Relaxed structures from a DFT study of these cases:
- an O vacancy with 2 N in place of 2 O beside it near the interface of amorphous HfO2 on amorphous In2O3
- an O vacancy near the interface of amorphous HfO2 on amorphous In2O3

They can include metastable forms and reference structures, such as a clean host or a free molecule. Learned potentials proposed many of the starting structures, and made any amorphous part.

A periodic cell (Hf40In52N2O155, charge +5, net moment 1 μB), relaxed in r2SCAN:
249
Lattice="11 0 0 0 11 0 0 0 26.2338" pbc="T T T"
O 10.873 9.479 0.016
Hf 5.391 5.493 0.224
Hf 7.703 8.178 0.25
O 5.814 9.5 0.253
O 9.501 7.212 0.38
O 1.074 0.802 0.503
O 10.895 4.564 0.492
In 9.751 0.184 0.623
O 3.772 6.517 0.64
O 7.687 0.88 0.722
In 1.746 5.667 0.685
O 2.666 3.679 0.979
In 0.717 2.791 1.176
O 2.687 9.59 1.187
In 5.717 0.379 1.37
In 4.356 8.357 1.473
O 3.767 1.283 1.568
O 8.607 9.445 1.695
O 9.867 1.974 1.806
O 6.481 7.458 1.834
In 10.588 8.456 1.94
In 7.907 2.899 1.985
O 5.526 4.702 2.035
O 1.468 7.452 2.198
In 2.106 0.2 2.421
O 6.075 2.085 2.61
In 4.165 3.124 2.646
O 1.048 5.257 2.861
O 8.154 4.739 3.092
O 0.15 10.308 3.057
O 1.355 2.102 3.163
O 5.539 10.215 3.223
In 7.355 9.116 3.325
In 6.397 6.002 3.441
In 10.046 5.486 3.522
O 4.205 7.59 3.49
In 10.299 1.526 3.824
O 9.891 7.582 3.764
In 2.402 6.594 3.962
O 8.255 2.029 4.064
O 3.486 4.571 4.143
O 2.627 10.631 4.449
In 6.318 1.005 4.507
In 1.552 3.74 4.54
O 4.324 2.053 4.62
O 10.438 3.595 4.564
O 7.037 7.591 4.649
In 4.193 9.172 4.892
O 7.771 10.428 4.915
In 0.728 9.709 5.022
In 8.218 3.696 5.355
O 6.326 5.029 5.381
O 2.155 8.195 5.467
O 10.663 0.587 5.628
O 1.352 5.668 5.628
O 9.185 5.575 5.653
In 8.85 7.602 5.733
In 4.716 3.748 5.814
In 3.127 0.987 6.037
O 6.66 2.434 6.183
O 5.016 10.766 6.207
O 1.798 2.709 6.345
O 10.257 9.021 6.463
In 8.892 10.749 6.571
O 4.549 7.948 6.661
In 10.777 5.025 6.91
In 5.97 6.368 7.033
In 2.611 6.888 7.172
O 9.667 3.198 7.325
O 4.15 5.238 7.286
In 0.31 1.7 7.433
O 7.452 7.857 7.371
O 1.828 0.022 7.463
O 4.123 2.398 7.544
In 5.923 1.342 7.776
In 5.667 9.347 7.904
O 7.351 10.782 8.063
O 1.531 5.22 8.201
O 10.087 6.557 8.211
O 10.026 0.256 8.303
In 0.223 9.387 8.405
O 7.253 5.145 8.543
In 2.943 3.798 8.551
O 1.664 7.875 8.948
O 4.703 10.991 9.048
In 8.287 7.048 9.145
In 8.635 3.431 9.169
O 1.455 2.376 9.294
O 5.45 7.755 9.254
In 2.674 0.574 9.395
O 6.584 2.449 9.493
O 9.514 8.877 9.694
In 0.487 6.082 9.761
In 5.991 4.461 10.042
In 8.686 10.855 9.955
O 10.195 4.437 10.066
O 1.116 10.41 10.097
O 4.017 4.633 10.244
O 9.239 1.878 10.606
In 5.588 0.967 10.832
O 6.793 10.22 10.866
In 0.245 2.914 11.063
In 5.96 8.294 11.134
In 1.636 8.791 11.139
O 3.591 1.313 11.173
N 7.702 7.086 11.248
O 7.405 4.283 11.51
O 1.501 4.86 11.45
O 0.268 7.259 11.509
In 9.394 8.209 11.824
N 3.438 7.713 11.968
O 9.111 10.263 12.097
In 3.408 5.076 12.206
In 8.277 2.639 12.441
O 6.653 1.334 12.55
O 0.947 1.739 12.707
O 10.139 3.785 12.898
In 3.034 2.082 13.021
In 0.204 5.563 13.026
In 7.802 5.746 12.977
O 1.158 9.673 12.983
O 4.538 3.531 13.078
O 3.319 8.102 13.139
O 5.791 8.857 13.164
In 7.226 10.431 13.185
In 10.492 10.83 13.526
O 9.541 6.87 13.565
O 9.324 1.561 13.978
O 1.675 3.975 14.127
O 4.023 5.875 14.094
O 7.352 3.643 14.277
O 3.715 0.831 14.478
Hf 0.198 2.641 14.568
O 6.486 6.162 14.566
In 2.304 10.275 14.641
O 9.179 9.349 14.657
Hf 4.931 7.862 14.789
Hf 5.426 4.193 14.854
O 0.801 6.335 14.868
O 7.047 0.249 15.13
O 0.631 0.557 15.142
Hf 10.453 7.854 15.395
Hf 8.044 2.127 15.621
Hf 2.493 5.428 15.572
O 1.26 8.762 15.637
O 9.743 3.538 15.695
O 4.068 9.577 15.665
O 6.559 8.412 15.771
O 3.645 3.747 15.908
Hf 5.005 0.516 16.126
O 5.965 2.466 16.164
O 9.22 6.357 16.317
O 3.494 7.119 16.265
Hf 8.171 9.965 16.535
O 9.249 0.722 16.569
O 0.983 2.466 16.567
Hf 7.253 6.726 16.636
O 5.817 5.202 16.734
O 10.05 9.107 17.006
Hf 0.218 0.755 17.372
Hf 9.431 4.56 17.373
O 1.889 4.997 17.418
Hf 2.304 8.412 17.362
O 6.277 10.578 17.428
O 3.703 0.997 17.522
O 8.08 3.059 17.525
Hf 2.652 3.028 17.664
O 1.547 10.29 17.845
O 7.827 8.238 17.855
Hf 6.317 3.855 18.091
O 0.738 7.365 18.073
O 7.723 5.472 18.341
O 4.486 3.255 18.567
O 10.713 4.358 18.792
O 8.524 10.294 18.787
O 1.586 1.587 18.903
O 10.166 1.476 19.019
Hf 10.04 8.515 18.979
O 3.247 8.933 19.122
Hf 6.605 9.58 19.136
Hf 2.983 0.037 19.368
Hf 1.291 5.739 19.405
O 5.859 7.742 19.424
O 2.198 3.798 19.645
O 3.21 6.193 19.631
O 4.998 10.628 19.9
O 9.06 7.127 19.971
Hf 0.305 2.832 20.145
O 6.132 4.413 20.123
Hf 7.144 6.337 20.326
O 10.528 9.876 20.331
Hf 8.98 0.529 20.409
Hf 4.129 3.566 20.544
O 7.23 1.73 20.571
O 0.495 7.418 20.586
Hf 4.058 7.613 20.576
O 3.7 1.598 20.788
O 7.227 10.149 21.043
O 0.349 4.853 21.178
O 1.991 10.627 21.18
O 9.632 2.4 21.324
O 8.474 5.044 21.326
Hf 5.666 0.686 21.544
O 5.484 6.613 21.622
Hf 7.486 3.401 21.844
Hf 0.882 9.031 21.802
Hf 9.922 6.456 21.881
O 1.134 2.382 21.988
O 3.241 4.643 21.985
O 7.823 7.494 22.047
O 2.781 7.955 22.102
O 5.407 2.763 22.166
O 9.314 0.063 22.372
O 10.025 8.45 22.677
O 4.278 10.821 22.71
Hf 2.52 0.977 22.799
Hf 8.061 9.493 22.892
Hf 1.356 4.367 23.027
O 6.501 4.71 23.224
O 0.628 6.368 23.227
Hf 10.267 1.678 23.275
O 6.793 0.254 23.48
O 8.279 2.732 23.516
Hf 6.565 6.721 23.493
Hf 4.474 4.318 23.602
O 6.185 8.751 23.677
O 0.841 0.446 23.752
O 3.014 2.743 23.802
O 1.163 8.907 23.886
O 10.829 3.536 24.049
O 9.16 6.224 23.961
Hf 2.636 7.222 24.091
O 4.646 6.318 24.18
O 2.527 5.154 24.496
Hf 5.035 10.237 24.536
Hf 10.454 7.808 24.748
O 8.587 8.978 24.824
O 3.147 0.357 24.854
O 9.365 1.036 25
O 3.526 8.846 24.967
Hf 7.432 1.709 25.07
In 9.399 4.599 25.265
O 5.477 1.094 25.531
O 4.952 3.811 25.521
Hf 1.781 10.038 25.55
O 6.882 6.538 25.574
O 1.244 7.249 25.666
In 3.536 2.189 25.848
O 7.842 3.521 26.145

A periodic cell (Hf40In52N2O155, charge +6), relaxed in r2SCAN:
249
Lattice="11 0 0 0 11 0 0 0 26.2338" pbc="T T T"
O 10.925 9.466 0.132
Hf 5.378 5.373 0.195
Hf 7.663 8.155 0.241
O 5.799 9.422 0.305
In 9.546 0.006 0.43
O 1.371 0.768 0.407
O 10.889 4.367 0.397
In 1.769 5.45 0.428
O 9.485 7.228 0.403
O 7.605 0.848 0.596
O 3.768 6.391 0.683
O 2.627 3.559 1.019
In 0.674 2.613 1.098
O 2.78 9.501 1.286
In 5.727 0.291 1.378
In 4.392 8.207 1.505
O 3.809 1.191 1.633
O 9.885 1.703 1.678
O 8.568 9.469 1.675
In 7.977 2.785 1.92
O 6.556 7.431 1.956
In 10.528 8.47 2.031
O 5.509 4.677 2.055
O 0.743 5.9 2.342
In 2.179 0.112 2.487
O 6.098 2.064 2.538
In 4.179 3.094 2.588
O 1.223 7.279 2.656
O 1.345 2.013 3.13
O 8.241 4.599 3.09
O 0.283 10.204 3.236
O 5.763 10.223 3.34
In 6.574 5.821 3.423
In 7.453 8.896 3.383
O 4.123 7.711 3.56
In 10.318 1.262 3.698
In 10.032 5.58 3.678
O 9.429 7.62 3.66
O 8.283 1.774 3.907
O 3.249 4.648 4.074
O 10.345 3.469 4.296
In 2.459 6.696 4.302
In 6.348 1.032 4.453
In 1.409 3.627 4.5
O 2.776 10.636 4.525
O 4.426 2.226 4.593
O 6.839 7.356 4.821
In 4.418 9.266 4.931
O 0.814 5.619 5.101
O 8.067 9.826 5.154
In 8.399 3.549 5.306
O 6.403 4.66 5.344
In 0.942 9.82 5.322
O 10.714 0.684 5.648
In 4.464 3.994 5.725
O 9.087 5.673 5.735
In 8.823 7.848 5.807
O 2.277 8.154 5.844
In 3.281 1.102 6.031
O 5.192 0.022 6.093
O 7.457 1.874 6.302
O 1.928 2.835 6.346
O 10.42 9.033 6.536
In 8.833 0.075 6.573
In 6.214 6.383 6.694
O 4.828 8.197 6.711
In 10.802 5.258 6.931
O 4.294 5.536 7.182
O 9.856 3.319 7.262
O 1.935 0.128 7.358
In 0.39 1.749 7.431
O 4.329 2.663 7.435
O 7.457 7.83 7.584
In 6.004 1.404 7.705
In 3.116 7.308 7.71
O 1.684 5.426 8.041
In 5.829 9.374 8.118
O 7.388 10.775 8.177
O 10.044 0.321 8.305
O 10.226 6.737 8.3
In 2.954 3.874 8.491
O 7.377 5.096 8.516
In 0.08 9.278 8.491
O 4.69 0.132 8.908
In 8.721 3.402 9.082
In 8.391 6.925 9.231
O 1.709 7.946 9.154
O 1.532 2.432 9.253
In 2.646 0.553 9.381
O 4.8 8.013 9.406
O 6.646 2.444 9.452
In 0.639 6.079 9.784
O 9.451 8.897 9.799
In 6.041 4.432 9.969
O 10.286 4.452 9.956
O 1.047 10.444 10.043
In 8.688 10.885 9.985
O 4.064 4.701 10.151
O 9.275 1.906 10.589
In 5.569 0.974 10.735
O 6.697 10.17 10.805
In 0.267 2.947 11.056
In 5.884 8.243 11.116
O 3.579 1.25 11.152
N 7.618 7.065 11.25
In 1.563 8.865 11.191
O 1.547 4.885 11.431
O 7.419 4.28 11.477
O 0.192 7.259 11.518
In 9.32 8.21 11.896
In 3.473 5.209 12.143
N 3.123 7.621 12.121
O 8.984 10.269 12.153
In 8.268 2.633 12.408
O 6.616 1.356 12.456
O 0.988 1.813 12.689
O 10.123 3.819 12.853
In 3.061 2.11 12.97
O 4.512 3.598 13.023
In 0.206 5.589 13.021
In 7.789 5.682 12.99
O 1.035 9.712 13.01
O 5.625 8.86 13.107
In 7.057 10.447 13.133
O 3.34 8.204 13.175
O 9.484 6.838 13.576
In 10.367 10.803 13.627
O 9.311 1.594 13.959
O 1.612 4.048 14.146
O 4.007 5.892 14.136
O 7.327 3.628 14.249
O 3.734 0.81 14.401
Hf 0.187 2.669 14.544
O 6.446 6.136 14.542
In 2.272 10.302 14.601
O 9.201 9.312 14.692
Hf 5.398 4.187 14.841
O 0.822 6.405 14.844
Hf 4.888 7.816 14.793
O 7.029 0.241 15.076
O 0.619 0.602 15.135
Hf 10.438 7.84 15.43
Hf 8.026 2.114 15.613
Hf 2.472 5.438 15.568
O 6.6 8.414 15.617
O 9.709 3.524 15.691
O 1.21 8.83 15.666
O 4.005 9.57 15.694
O 3.617 3.741 15.885
Hf 4.979 0.518 16.091
O 5.941 2.459 16.134
O 9.193 6.317 16.309
O 3.495 7.121 16.288
O 9.232 0.673 16.544
Hf 8.118 9.909 16.523
O 0.961 2.517 16.558
Hf 7.228 6.713 16.587
O 5.797 5.192 16.723
O 9.933 8.941 17.082
Hf 2.347 8.47 17.33
Hf 0.199 0.802 17.352
O 3.636 1.019 17.44
Hf 9.401 4.55 17.375
O 1.905 5.029 17.434
O 6.267 10.61 17.386
O 8.046 3.046 17.522
Hf 2.64 3.051 17.648
O 7.551 8.229 17.81
O 1.447 10.288 17.912
Hf 6.299 3.86 18.097
O 0.822 7.402 18.123
O 7.701 5.476 18.342
O 4.471 3.242 18.576
O 10.705 4.407 18.789
O 8.512 10.236 18.794
O 1.569 1.622 18.887
O 10.13 1.511 18.982
Hf 10.196 8.564 19.09
O 3.316 8.947 19.074
Hf 6.561 9.601 19.118
Hf 2.98 0.061 19.312
Hf 1.299 5.78 19.415
O 2.178 3.827 19.645
O 5.817 7.805 19.562
O 3.222 6.172 19.735
O 4.997 10.759 19.807
O 9.059 7.213 19.951
Hf 0.285 2.862 20.105
O 6.106 4.452 20.126
Hf 7.138 6.387 20.308
Hf 8.932 0.536 20.366
O 10.515 9.993 20.435
O 7.202 1.77 20.538
Hf 4.091 3.622 20.542
Hf 4.024 7.647 20.636
O 0.484 7.537 20.65
O 3.655 1.638 20.808
O 7.152 10.155 21.046
O 2.097 10.566 21.076
O 0.33 4.922 21.178
O 9.613 2.42 21.285
O 8.449 5.099 21.343
Hf 5.645 0.709 21.494
O 5.457 6.597 21.668
Hf 7.456 3.436 21.811
O 1.132 2.436 21.945
Hf 9.91 6.528 21.895
O 3.206 4.629 22.048
Hf 0.857 9.21 21.954
O 7.807 7.509 22.058
O 5.379 2.774 22.161
O 2.76 7.994 22.182
O 9.138 0.117 22.347
O 4.3 10.762 22.642
Hf 2.521 0.948 22.681
O 9.994 8.492 22.758
Hf 8.025 9.492 22.911
Hf 1.303 4.359 22.999
O 0.712 0.213 23.187
Hf 10.233 1.653 23.164
O 6.478 4.656 23.284
O 0.578 6.357 23.301
O 6.745 0.232 23.503
O 8.235 2.73 23.473
Hf 6.537 6.668 23.486
Hf 4.445 4.215 23.633
O 2.966 2.655 23.828
O 6.211 8.703 23.756
O 10.786 3.492 23.986
O 9.109 6.232 23.992
O 1.163 8.86 24.005
Hf 2.624 7.187 24.103
O 4.615 6.217 24.216
O 2.452 5.098 24.547
Hf 4.988 10.19 24.491
O 3.014 0.188 24.69
Hf 10.443 7.777 24.812
O 9.34 1.075 24.927
O 8.62 9.072 24.903
Hf 7.338 1.691 24.988
O 3.58 8.727 25.037
In 9.348 4.514 25.199
O 5.361 1.001 25.51
O 4.875 3.685 25.55
O 6.829 6.515 25.611
Hf 1.873 9.858 25.722
O 1.272 7.26 25.77
In 3.404 1.981 25.856
O 7.774 3.504 26.128

A periodic cell (Hf40In52N2O155, charge +5, net moment 1 μB), relaxed in r2SCAN:
249
Lattice="11 0 0 0 11 0 0 0 26.2338" pbc="T T T"
O 10.856 9.546 0.093
Hf 5.265 5.521 0.238
O 5.836 9.518 0.285
O 10.983 4.59 0.359
Hf 7.746 8.274 0.437
O 9.531 7.29 0.456
In 9.808 0.31 0.584
O 1.069 0.851 0.564
O 7.723 0.893 0.653
O 3.712 6.633 0.694
In 1.629 5.83 0.919
O 2.74 3.771 0.972
O 2.828 9.68 1.272
In 5.735 0.393 1.378
In 0.774 2.936 1.35
O 3.763 1.323 1.564
In 4.439 8.399 1.638
O 9.909 2.042 1.832
O 8.63 9.529 1.829
In 7.934 2.893 1.99
O 5.493 4.755 2.042
O 6.555 7.571 2.052
In 10.586 8.499 2.083
O 1.326 7.414 2.368
In 2.147 0.221 2.514
O 6.08 2.107 2.588
In 4.159 3.146 2.659
O 0.921 4.86 2.875
O 8.173 4.684 3.153
O 5.593 10.174 3.205
O 0.178 10.315 3.19
O 1.359 2.034 3.264
In 6.443 5.968 3.475
In 7.419 9.026 3.498
O 4.202 7.505 3.578
In 10.063 5.455 3.656
In 10.294 1.422 3.848
O 9.635 7.545 3.806
O 8.248 1.881 4.012
In 2.315 6.524 3.95
O 3.414 4.545 4.178
In 6.301 0.928 4.471
O 2.662 10.561 4.501
O 4.285 2.005 4.58
In 1.494 3.664 4.636
O 10.36 3.473 4.728
O 6.936 7.505 4.9
In 4.153 9.059 4.973
O 7.734 10.334 5.07
In 0.793 9.69 5.162
In 8.215 3.572 5.333
O 6.292 4.9 5.317
O 2.187 8.103 5.505
O 1.177 5.63 5.606
O 10.694 0.546 5.699
O 9.104 5.492 5.744
In 4.669 3.683 5.795
In 8.846 7.524 5.88
In 3.142 0.942 6.055
O 6.644 2.364 6.103
O 5.055 10.714 6.11
O 1.791 2.65 6.448
O 10.26 8.936 6.51
In 8.972 10.711 6.628
In 5.975 6.301 6.864
O 4.563 7.925 6.861
In 10.682 4.853 6.997
In 2.523 6.711 7.152
O 4.116 5.181 7.261
O 9.602 3.022 7.424
O 1.876 10.91 7.442
In 0.317 1.584 7.544
O 4.161 2.317 7.479
O 7.314 7.836 7.586
In 5.973 1.322 7.723
In 5.812 9.407 7.69
O 7.425 10.796 8.073
O 1.459 5.009 8.2
O 10.057 6.508 8.205
O 10.119 0.06 8.392
In 2.869 3.584 8.528
O 7.136 5.098 8.45
In 0.189 9.138 8.529
O 1.625 7.656 8.804
O 4.769 10.844 8.927
In 8.289 6.852 9.192
In 8.56 3.34 9.268
In 2.679 0.278 9.406
O 1.47 2.134 9.364
O 6.561 2.374 9.43
In 0.528 6.006 9.794
O 9.466 8.743 9.778
In 5.836 4.427 9.93
O 4.903 6.634 9.945
O 10.182 4.36 10.004
In 8.759 10.731 10.029
O 1.185 10.096 10.175
O 3.929 3.93 10.335
O 9.263 1.729 10.62
N 3.748 6.77 10.574
In 5.638 0.892 10.715
O 6.809 10.134 10.825
In 0.29 2.868 11.082
O 3.719 8.068 11.055
O 3.661 0.789 11.207
N 7.522 7.018 11.162
In 5.901 8.298 11.203
O 7.426 4.11 11.262
O 1.378 4.783 11.44
In 1.74 8.702 11.522
O 0.283 7.223 11.567
In 9.307 8.014 11.859
In 3.292 5.041 12.132
O 9.049 10.045 12.304
In 8.325 2.534 12.407
O 6.61 1.305 12.498
O 1.13 1.761 12.749
O 10.162 3.602 12.835
In 7.564 5.538 12.825
In 3.194 1.805 12.915
In 0.045 5.5 13.095
O 4.327 3.529 13.158
O 5.581 8.95 13.176
O 1.267 9.639 13.242
In 7.114 10.416 13.181
O 9.254 6.551 13.359
O 3.249 6.512 13.673
In 10.45 10.582 13.776
O 9.386 1.416 13.95
O 5.796 5.871 13.91
O 7.38 3.599 14.132
O 1.486 4.147 14.208
O 3.848 0.633 14.465
Hf 0.262 2.566 14.549
Hf 4.925 7.634 14.648
Hf 5.42 4.009 14.841
O 0.503 6.438 14.928
In 2.332 10.205 14.918
O 9.469 9.212 15.05
O 7.185 0.136 15.14
O 0.695 0.491 15.245
Hf 2.318 5.658 15.394
Hf 8.097 2.106 15.533
O 9.745 3.418 15.626
O 6.597 7.964 15.606
O 4.114 9.441 15.849
O 3.62 4.004 15.85
O 5.976 2.337 15.978
O 1.497 8.52 15.977
Hf 5.136 0.398 16.093
Hf 10.536 7.789 16.1
O 3.784 6.928 16.242
O 9.16 6.061 16.256
O 1.081 2.497 16.536
O 9.334 0.859 16.596
O 6.125 5.083 16.559
Hf 8.398 10.104 16.694
Hf 7.362 6.803 16.975
Hf 9.435 4.432 17.328
O 1.812 5.205 17.323
Hf 0.371 0.673 17.446
O 3.853 1.116 17.379
O 8.779 8.194 17.391
Hf 2.948 8.428 17.379
O 10.497 9.813 17.422
O 6.375 10.371 17.389
O 8.011 2.966 17.466
Hf 2.643 3.303 17.539
O 1.969 10.299 17.872
O 0.169 7.241 18.04
Hf 6.383 3.904 18.12
O 4.497 3.317 18.536
O 7.857 5.318 18.494
O 6.527 7.597 18.639
O 10.748 4.377 18.771
O 4.177 9.308 18.813
O 1.718 1.722 18.912
O 8.35 10.204 18.922
O 10.247 1.508 19.024
Hf 10.086 8.691 19.135
Hf 3.237 0.297 19.184
O 2.782 7.166 19.153
Hf 1.123 5.942 19.296
Hf 6.318 9.585 19.27
O 2.265 4.098 19.556
O 5.224 0.23 19.817
Hf 0.367 2.935 20.084
O 5.998 4.639 20.128
O 8.88 7.42 20.063
Hf 8.95 0.62 20.369
Hf 7.055 6.552 20.367
Hf 4.106 3.66 20.504
O 10.545 10.161 20.479
O 7.271 1.948 20.592
O 0.376 7.67 20.627
Hf 3.569 8.288 20.612
O 5.469 7.903 20.838
O 2.446 10.069 20.783
O 3.603 1.728 20.921
O 0.352 5.086 21.131
O 7.118 10.258 21.127
O 9.703 2.507 21.281
O 8.516 5.205 21.251
Hf 5.759 0.876 21.634
Hf 7.474 3.625 21.796
O 1.228 2.637 21.937
O 3.293 4.864 21.872
Hf 9.848 6.645 21.886
Hf 0.807 9.348 21.981
O 5.432 2.928 22.212
O 7.742 7.572 22.17
O 2.574 7.906 22.283
O 9.13 0.248 22.367
O 4.303 10.94 22.715
Hf 2.63 1.198 22.752
O 6.341 5.198 22.774
O 9.957 8.611 22.77
O 0.808 0.323 22.868
Hf 1.303 4.563 22.944
Hf 7.996 9.608 22.923
Hf 10.281 1.772 23.129
O 0.411 6.439 23.371
O 8.182 2.944 23.499
Hf 4.455 4.524 23.538
O 6.787 0.339 23.555
O 6.133 8.828 23.714
O 3.047 2.865 23.791
Hf 6.759 6.871 23.816
O 10.823 3.606 23.932
O 8.958 6.284 24.042
O 1.111 9.035 24.054
Hf 2.625 7.336 24.241
O 2.583 5.286 24.345
O 4.744 6.445 24.301
Hf 5.013 10.292 24.562
O 2.927 0.464 24.792
Hf 10.418 7.874 24.834
O 9.431 1.155 24.907
O 8.464 8.942 24.877
O 3.545 8.959 25.036
Hf 7.445 1.78 25.055
In 9.434 4.599 25.233
O 5.02 3.874 25.396
O 5.435 1.138 25.549
In 3.547 2.264 25.841
O 6.874 6.565 25.85
O 1.24 7.334 25.758
Hf 1.827 10.05 25.782
O 7.887 3.534 26.158

A periodic cell (Hf40In52N2O155, charge +6), relaxed in r2SCAN:
249
Lattice="11 0 0 0 11 0 0 0 26.2338" pbc="T T T"
O 10.848 9.547 0.097
Hf 5.256 5.507 0.225
O 10.966 4.574 0.349
O 5.821 9.524 0.298
Hf 7.74 8.275 0.445
O 9.521 7.291 0.464
In 9.793 0.305 0.596
O 1.062 0.854 0.56
O 7.708 0.895 0.663
O 3.696 6.617 0.668
In 1.614 5.807 0.9
O 2.732 3.766 0.968
In 0.76 2.927 1.345
O 2.811 9.682 1.276
In 5.722 0.392 1.392
O 3.757 1.324 1.573
In 4.416 8.384 1.596
O 9.899 2.034 1.847
O 8.624 9.532 1.84
In 7.926 2.882 1.986
O 5.487 4.748 2.031
O 6.554 7.585 2.055
In 10.585 8.493 2.075
O 1.319 7.395 2.341
In 2.14 0.223 2.518
O 6.074 2.105 2.607
In 4.157 3.146 2.663
O 0.906 4.838 2.863
O 8.17 4.673 3.161
O 5.58 10.188 3.247
O 0.172 10.311 3.182
O 1.343 2.029 3.263
In 6.431 5.975 3.45
O 4.205 7.506 3.542
In 7.406 9.04 3.505
In 10.066 5.454 3.658
O 9.667 7.543 3.817
In 10.292 1.427 3.866
In 2.325 6.514 3.907
O 8.244 1.866 4.03
O 3.405 4.552 4.171
In 6.295 0.935 4.493
O 2.652 10.571 4.516
O 4.273 2.017 4.599
In 1.495 3.656 4.623
O 10.352 3.48 4.767
O 6.948 7.493 4.886
In 4.156 9.08 4.926
In 0.779 9.664 5.134
O 7.718 10.309 5.117
In 8.17 3.598 5.285
O 6.26 4.899 5.284
O 2.185 8.094 5.453
O 1.154 5.629 5.575
O 10.719 0.54 5.712
In 4.648 3.686 5.812
O 9.072 5.492 5.753
In 8.859 7.533 5.865
In 3.139 0.946 6.072
O 6.632 2.389 6.118
O 5.056 10.768 6.13
O 1.811 2.644 6.432
O 10.272 8.936 6.524
In 8.999 10.723 6.637
In 5.967 6.327 6.799
O 4.581 7.965 6.779
In 10.671 4.821 6.958
In 2.484 6.682 7.065
O 4.102 5.209 7.238
O 9.652 2.989 7.473
O 1.897 10.916 7.493
In 0.36 1.59 7.559
O 4.161 2.341 7.556
O 7.316 7.835 7.563
In 5.844 9.421 7.639
In 5.973 1.326 7.732
O 7.454 10.819 8.084
O 1.448 4.989 8.177
O 10.058 6.472 8.197
O 10.167 0.053 8.417
O 7.122 5.088 8.431
In 0.228 9.162 8.539
In 2.909 3.646 8.595
O 1.625 7.646 8.721
O 4.811 10.8 8.965
In 8.277 6.825 9.143
In 8.612 3.318 9.286
In 2.718 0.274 9.426
O 1.525 2.157 9.396
O 6.577 2.373 9.449
O 4.723 7.124 9.493
In 0.534 6.01 9.762
O 9.458 8.722 9.769
In 5.915 4.397 9.96
In 8.794 10.734 10.023
O 10.188 4.377 10.064
N 3.656 7.155 10.096
O 1.272 10.032 10.227
O 3.963 4.328 10.362
O 9.3 1.716 10.642
In 5.692 0.886 10.732
O 6.878 10.151 10.85
O 3.673 8.113 11.003
In 0.324 2.87 11.09
N 7.388 6.941 11.086
O 3.706 0.912 11.168
In 5.909 8.364 11.175
O 7.487 4.077 11.277
O 1.403 4.809 11.418
O 0.244 7.218 11.552
In 1.671 8.697 11.688
In 9.229 7.98 11.801
In 3.225 4.928 12.338
O 9.085 10.003 12.327
In 8.361 2.517 12.433
O 6.641 1.292 12.528
O 1.153 1.766 12.769
In 7.497 5.504 12.839
O 10.2 3.586 12.852
In 3.204 1.683 12.979
In 0 5.506 13.049
O 5.579 8.973 13.141
O 4.347 3.413 13.19
In 7.159 10.406 13.206
O 9.184 6.537 13.283
O 1.313 9.636 13.406
O 3.192 6.611 13.621
In 10.459 10.568 13.817
O 5.706 5.823 13.873
O 9.418 1.415 13.97
O 7.394 3.606 14.142
O 1.538 4.215 14.173
O 3.828 0.557 14.541
Hf 0.298 2.597 14.552
Hf 4.939 7.643 14.621
Hf 5.409 3.98 14.882
O 0.407 6.425 14.874
O 9.491 9.197 15.088
O 7.222 0.128 15.159
In 2.302 10.177 15.164
O 0.684 0.506 15.269
Hf 2.262 5.778 15.409
Hf 8.126 2.115 15.546
O 6.641 7.91 15.524
O 9.773 3.428 15.637
O 3.602 4.069 15.84
O 4.179 9.375 15.851
O 6 2.314 15.976
Hf 5.182 0.371 16.106
Hf 10.507 7.741 16.139
O 1.574 8.246 16.058
O 9.13 6.066 16.238
O 3.893 6.864 16.237
O 1.111 2.513 16.524
O 9.356 0.858 16.615
O 6.151 5.054 16.566
Hf 8.417 10.105 16.717
Hf 7.336 6.799 16.977
Hf 9.44 4.452 17.34
O 1.79 5.247 17.312
Hf 0.373 0.677 17.448
O 3.942 1.12 17.402
O 8.751 8.195 17.407
Hf 3.08 8.334 17.397
O 10.549 9.784 17.445
O 6.394 10.314 17.391
O 8.036 2.968 17.472
Hf 2.646 3.356 17.521
O 2.074 10.303 17.669
Hf 6.405 3.895 18.148
O 0.045 7.15 18.087
O 4.494 3.36 18.516
O 7.868 5.323 18.502
O 6.484 7.571 18.64
O 10.759 4.343 18.77
O 4.196 9.291 18.837
O 1.725 1.683 18.891
O 8.363 10.206 18.929
O 10.253 1.489 19.032
Hf 3.262 0.278 19.147
O 2.775 7.15 19.168
Hf 10.062 8.681 19.16
Hf 1.092 5.937 19.325
Hf 6.334 9.565 19.296
O 2.253 4.087 19.541
O 5.239 0.219 19.807
Hf 0.375 2.907 20.08
O 6 4.628 20.135
O 8.833 7.445 20.087
Hf 8.95 0.619 20.389
Hf 7.036 6.546 20.39
Hf 4.096 3.654 20.494
O 10.54 10.156 20.494
O 7.269 1.953 20.593
O 0.358 7.66 20.637
Hf 3.561 8.284 20.634
O 2.423 10.044 20.729
O 3.611 1.716 20.896
O 5.471 7.919 20.855
O 0.337 5.076 21.133
O 7.126 10.263 21.134
O 9.714 2.489 21.288
O 8.508 5.205 21.256
Hf 5.753 0.876 21.63
Hf 7.463 3.626 21.805
O 1.243 2.637 21.928
O 3.286 4.864 21.857
Hf 9.829 6.644 21.907
Hf 0.798 9.346 21.99
O 5.421 2.925 22.211
O 7.734 7.574 22.192
O 2.563 7.915 22.298
O 9.126 0.244 22.386
Hf 2.633 1.205 22.745
O 4.292 10.927 22.701
O 6.327 5.21 22.758
O 9.951 8.611 22.779
O 0.815 0.322 22.865
Hf 1.295 4.56 22.942
Hf 7.988 9.608 22.94
Hf 10.281 1.762 23.143
O 0.397 6.434 23.371
O 8.175 2.951 23.509
Hf 4.445 4.524 23.527
O 6.771 0.346 23.553
O 6.124 8.832 23.729
O 3.042 2.867 23.787
Hf 6.745 6.873 23.826
O 10.82 3.599 23.928
O 8.947 6.282 24.049
O 1.102 9.037 24.064
O 2.577 5.285 24.337
O 4.735 6.443 24.3
Hf 2.618 7.336 24.257
Hf 4.999 10.3 24.562
O 2.928 0.466 24.786
Hf 10.409 7.873 24.842
O 9.421 1.157 24.919
O 8.459 8.948 24.888
Hf 7.432 1.781 25.06
O 3.538 8.96 25.052
In 9.42 4.586 25.224
O 5.019 3.865 25.379
O 5.426 1.136 25.557
In 3.54 2.264 25.841
O 1.224 7.322 25.756
Hf 1.816 10.062 25.783
O 6.862 6.568 25.858
O 7.87 3.535 26.162
